Within DFT (PBEsol), one adsorbed Co atom on an Ru(0001) substrate (remark: the same calculation in r2SCAN+rVV10 missed its lab check on barriers) is found to have a hopping diffusion barrier in the easiest direction of 0.319 eV.
Within RPBE, atomic Cl adsorbed on bare tetragonal W2N(001), of the β-Mo2N type (adsorbate loading of 0.68 per nm²) (remark: the surface is metastable, as it has a lower form) is found to have a shortest bond from adsorbate Cl to surface W of 2.57 Å.
Within ωB97M-V//r²SCAN+rVV10, the reaction N-[C3H7Cl2Si]* + Ru(EtCp)2 → N-Ru(EtCp)* + [C3H7Cl2Si]EtCp (Ru(EtCp)2 = bis(ethylcyclopentadienyl)ruthenium) at a full inhibitor layer of trichloro(propyl)silane (bound by Si(nPr)Cl3 + H* → SiC3H7Cl2* + HCl; 2.6 per nm²), less one molecule per cell, on amorphous Si3N4 with 4.3 NH2 and 4.3 NH per nm² (1.16 nm² cell) (remark: not checked against measurements; its edge-sharing tetrahedra may be unusually reactive; one patch of a glass that a learned potential made; the separated products may be too high; the slab has a lower form) is found to have a reaction energy (from the separated reactants to the separated products) of 3.38 eV.
Within r2SCAN meta-GGA, polar orthorhombic (Pca21) ZrO2 with Ti on 6.25% of the cation sites ((001) film at +2% biaxial strain, one quasi-random Zr30Ti2O64 cell, single domain, axis 1 the long one and 3 along the polarization as counted from fluorite) (remark: not checked against measurements) is found to have an elastic constant C11 of 165 GPa, an elastic constant C22 of 344 GPa, an elastic constant C33 of 345 GPa, an elastic constant C23 of 109 GPa, an elastic constant C13 of 46 GPa and an elastic constant C12 of 41 GPa.
Within LAK + Boltzmann transport with a constant relaxation time, Heusler Pd₂ScAl (r2SCAN-optimized geometry) (remark: the same calculation in r2SCAN missed its lab check on Hall coefficients for a constant mean free path; the lattice has imaginary phonons at 295 K in one or more functionals) is found to have an ordinary weak-field Hall coefficient at 295 K (negative if electron-like) of 0.659 ×10⁻¹⁰ m³/C.
ZrCp(NMe2)3 adsorbed on bare rutile TiO2(110) (coverage 0.87 per nm², reacted: split into ZrC9H17N2 (on O and Ti) and C2H6N (on Ti), 1 Zr-N bond opened) was studied in ωB97M-V//r²SCAN+rVV10 (remark: not checked against measurements; depends on the slab's thickness; other products may be lower), where its reactive adsorption energy from the gas (negative if exothermic) equals -4.70 eV.
The recoil ejection of SiBr from the surface of (111) face of silicon with Br at a coverage of 5.2 nm⁻² substituting for H in an original termination of one H per outermost atom (16.42 eV center-of-mass recoil of SiBr along the outward normal, with its Si atom 2.23 Å below the highest atom and 3 Si-Si bonds to the substrate, cell area 1.15 nm², T = 0 K, one trajectory) was studied in r²SCAN molecular dynamics, where its rise of the SiBr (at 82.49 fs) equals 3.56 Å and its rise of the SiBr (at 95.69 fs) equals 4 Å.
the gas-phase dissociative ionization e⁻ + Sc(OH)2 → Sc(OH) + OH⁺ + 2 e⁻ was studied in ωB97M-V//ωB97X-D3(BJ) (remark: not checked against measurements; spin-contaminated), where its thermochemical threshold energy at 0 K equals 18.03 eV.
Within scalar-relativistic ωB97M-V, an isolated pair of neutral Tc atoms (lowest electronic state found, relative to the separate atoms) (remark: not checked against measurements) is found to have an interaction energy (0.7 Å apart) of 895.4 eV, an interaction energy (0.8 Å apart) of 524.4 eV, an interaction energy (0.9 Å apart) of 304.1 eV, an interaction energy (1 Å apart) of 178.1 eV, an interaction energy (1.1 Å apart) of 104.8 eV and an interaction energy (1.2 Å apart) of 60.79 eV.
O3-NiO₂ was studied in rev-vdW-DF2 (remark: not checked against measurements), where its harmonic free energy of formation at 200 °C (from solid Ni and O2 gas at 1 bar) equals -0.470 eV/atom, its harmonic free energy of formation at 300 °C (from solid Ni and O2 gas at 1 bar) equals -0.404 eV/atom and its harmonic free energy of formation at 400 °C (from solid Ni and O2 gas at 1 bar) equals -0.339 eV/atom.
Within RPBE, boron diffusing interstitially in Co (space group P6₃/mmc) (ferromagnetic, at the highest saddle for diffusion within the (001) plane, B next to 6 Co) is found to have a shortest B-Co distance of 1.79 Å, a distance of B from the nearest ideal Co site of 1.25 Å and a length of B's hop of 2.52 Å.
the reaction Ir(MeCp)(chd)(g) + 15/2 H2(g) → Ir(s) + C6H6(g) + 6 CH4(g) (chd: 1,3-cyclohexadiene) was studied in RPBE//rev-vdW-DF2 (remark: this method missed its lab check, putting depositions too far uphill), where its electronic reaction energy equals -8.02 eV, its reaction free energy with each gas at 1 bar (200 °C) equals -6.57 eV, its reaction free energy with each gas at 1 bar (300 °C) equals -6.49 eV and its reaction free energy with each gas at 1 bar (400 °C) equals -6.38 eV.
Within HSE06 (partly with r²SCAN force constants) + T-matrix and Boltzmann transport, substitutional bromine on the nitrogen site in AlN (defects of charge +2 at 1×10²⁰ cm⁻³, no scattering by free electrons or holes, mean over crystal directions) (remark: the same calculation in r2SCAN missed its lab check on dopants that give free carriers; the defect's scattering is probably a little low) is found to have a lattice thermal conductivity at 300 K (with only the defect's force-constant change) of 190 W/(m K).
an isolated pair of neutral He and I atoms (lowest electronic state found, relative to the separate atoms) was studied in scalar-relativistic MP2 (remark: not checked against measurements), where its interaction energy (0.8 Å apart) equals 62.50 eV, its interaction energy (0.9 Å apart) equals 40.06 eV, its interaction energy (1 Å apart) equals 26.43 eV, its interaction energy (1.1 Å apart) equals 18.01 eV, its interaction energy (1.2 Å apart) equals 12.59 eV and its interaction energy (1.3 Å apart) equals 8.952 eV.
Within DFT (PBEsol), rs-MgO (16-f.u. supercell, 1 Mg replaced with Be) (strained (001) film, lattice-matched in plane to TiN, space group No. 8, Cm) (remark: not checked against measurements) is found to have a strain energy relative to the stress-free cell of 0.1 meV per formula unit, a mean in-plane stress (positive if tensile) of 0.5 GPa and an imposed biaxial strain (positive if tensile) of 0.17 %.
Zr_C at the (111) CTB in C (space group Fd-3m) (q = 0) was studied in r2SCAN meta-GGA (remark: not checked against measurements; a lower structure may be missing), where its segregation energy (on the site nearest the fault plane, negative if bound) equals -0.173 eV, its segregation energy (on the lowest site near the fault, negative if bound) equals -0.603 eV and its change in the fault energy per 1% of sites (estimated for a dilute random solution) equals 0.8 mJ/m².
Within HSE06 hybrid DFT, polar orthorhombic (Pca21) ZrO2 with uncompensated vacancies on 1.56% of the O sites (stress-free, Zr32O63 cell, single domain, axis 1 the long one and 3 along the polarization as counted from fluorite) (remark: not checked against measurements) is found to have an elastic constant C11 of 354 GPa, an elastic constant C22 of 396 GPa, an elastic constant C33 of 382 GPa, an elastic constant C23 of 127 GPa, an elastic constant C13 of 101 GPa and an elastic constant C12 of 137 GPa.
Within scalar-relativistic r²SCAN, a free pair of neutral nitrogen and cobalt atoms (minimum-energy electronic state among those found) is found to have a highest occupied orbital energy (0.4 Å apart) of -5.81 eV, a highest occupied orbital energy (0.45 Å apart) of -5.62 eV, a highest occupied orbital energy (0.5 Å apart) of -4.19 eV, a highest occupied orbital energy (0.6 Å apart) of -3.75 eV, a highest occupied orbital energy (0.7 Å apart) of -3.67 eV and a highest occupied orbital energy (0.8 Å apart) of -3.66 eV.
Within r²SCAN+rVV10, bis(cyclopentadienyl)ruthenium adsorbed on a full inhibitor layer of aniline (bound by aniline → C6H6N* + ½ H2; 5.4 per nm²) on bare copper(111) (surface cell area 1.48 nm²) is found to have a shortest distance from the molecule's H to an inhibitor's H of 2.12 Å, a height of the precursor's Ru above the undisturbed layer's top heavy atom of 3.8 Å and a net Bader charge of the adsorbed molecule of 0.00 e.
the gas-phase silylation GeCl4 + SiH2Cl2 → GeCl3SiHCl2 + HCl was studied in PBE0-D3(BJ)//ωB97X-D3(BJ) (remark: not checked against measurements), where its activation enthalpy at 298 K (from separated reactants, singlet path) equals 225.6 kJ/mol.
the gas-phase reaction SiI2(CH3)2 → SiI2CH3 + CH3 was studied in a collision-limit estimate on CCSD(T)//PBE0-D3(BJ) with Lindemann falloff (remark: not checked against measurements), where its log10 of an upper bound on the rate constant in s⁻¹ (300 °C, in 100 Pa of N2) equals -14.7.
Within HSE06 (relaxed in HSE06), H interstitial in amorphous In-Zn-O (In:Zn = 1:1) (sample #7 (162 atoms), Fermi level at the CBM, relative to ½H₂) (remark: a learned potential made the glass; the activation energy is too high, to judge by measurements) is found to have a lowest formation energy plus long-range migration barrier (charge +1) of -0.23 eV.
Within harmonic transition-state theory on rev-vdW-DF2, cyclo[CH(O)CHCHCHCH]* + O* → cyclo[CCHCH(O)CHCH]* + OH* on Mo(321) (remark: this method missed its lab check on barriers) is found to have a log10 of the forward rate constant in s⁻¹ (200 °C, per site at unit coverages) of -1.6, a log10 of the forward rate constant in s⁻¹ (300 °C, per site at unit coverages) of 1.0, a log10 of the forward rate constant in s⁻¹ (400 °C, per site at unit coverages) of 2.8 and a log10 of the backward rate constant in s⁻¹ (300 °C, per site at unit coverages) of 5.7.
Within r2SCAN meta-GGA, a free-standing 1.07 nm thick (001) film of TiSi2 (space group Fddd) (with a the shortest axis and c the longest, 5 atomic layers, with 5.1 H atoms/nm² adsorbed in an ordered layer on the top face, 300 K, current along [1-10]) (remark: not checked against measurements; for the clean film: magnetic here, unlike the bulk, perhaps spuriously; for the clean film: functionals differ widely on its moments) is found to have a ratio to the clean film's ballistic conductance (along the same crystal direction) of 0.925.